{"compound": "bare TiN(100)", "system": "MoO2Cl2 adsorbed on a full inhibitor layer of methanesulfonic acid (bound by MeSO3H → CH3SO3* + ½ H2; 5.6 per nm²), 1.78 nm² cell", "method": "r2SCAN+rVV10", "remark": "its electronic state is in doubt", "nearest-neighbor distance from the molecule's Mo to inhibitor O [Å]": 3.40, "z-position of the precursor Mo relative to the top heavy atom of the undisturbed layer [Å]": 3.1, "net Bader charge of the adsorbed molecule [e]": -0.20}